First-principles data

## B3ON2F in P21
the Bethe-Salpeter equation (on r²SCAN's bands) results
Bethe-Salpeter binding energy E<sub>b</sub> of the first singlet exciton: 1.314 eV
singlet–triplet exchange splitting of the lowest exciton: 200.7 meV
oscillator strength f of the lowest-energy bright exciton, maximized over light polarization: 0.8 per nm³
total oscillator strength of the lowest bright exciton: 0.28 per nm³
E(first non-dark singlet) − E(S<sub>1</sub>): 0.000 meV
first bright exciton energy above S<sub>1</sub>: 5 meV